Simulation summary

We ran PBEsol on HSE06 geometries on Ir on Ga's site in InGaZnO4 in P2/m (Ga and Zn ordered in rows, charge 0, spin 1, about Cs symmetry) and found that its net unpaired spin on all gallium atoms combined is 0.04 electrons, its net unpaired spin on all indium atoms combined is 0.01 electrons, its net unpaired spin on all iridium atoms combined is 1.29 electrons, its net unpaired spin on all oxygen atoms combined is 0.60 electrons and its net unpaired spin on all zinc atoms combined is 0.07 electrons.
We ran HISS + one-dimensional multiphonon theory with HSE06 coupling on an Al substitutional on Ga neighboring a vacant O site in β-Ga2O3 in C2/m, No. 12 (mean bond lengths 1.91 Å to the 3 Ga neighbours of the O site and 2.00 Å to the 6 O neighbours of the Ga site, net magnetization 1 μB at charge +1 and 0 μB at charge 0, metastable configuration of charge 0) (remark: one charge is never the lowest (negative U); the pair isn't bound at some charges; one vibration describes it poorly; near or past the s-wave limit, so it only shows fast capture; such values missed their lab check badly, and real capture can be far faster) and found that its direct multiphonon-emission cross section for conduction-band electron capture at 300 K, q = +1 is 1.3e-12 cm².
We ran PW6B95-D3(BJ)//ωB97X-D3(BJ) on the reaction RhCl3(g) + SiHCl3(g) → Rh(SiCl3)Cl2(g) + HCl(g) (remark: not checked against measurements; a ground state's spin is unsure) and found that its H(TS) − H(separated reactants) at 298 K on the singlet (S = 0) surface is -58.4 kJ/mol.
When gaseous TiH2(N(CH3)2)2 is calculated with ωB97X-D3(BJ), the electric dipole magnitude is 2.66 D.